- α-quartz SiO₂(101̄0) (7.6 vicinal silanols nm⁻²), band of the O-H stretch of weakly hydrogen-bonded OH bonded to Si (one mode per cell) at the reacting site before the step O-H* + SiMe3(NMe2) → O-SiMe3* + HNMe2, 1.3 nm² cell: rev-vdW-DF2 mean length of the stretching bonds 0.984 Å